crystal & space group & functional & result \\
\hline
AlCoSm$_3$S$_7$ & No. 173 & r2SCAN & m$_h$* (ab plane) 14 m_e; c-axis hole effective mass 2.6 m_e \\
Sc11Fe4 & Fm-3m & r2SCAN & density of electronic states at ε$_F$ 0.59 per eV per atom \\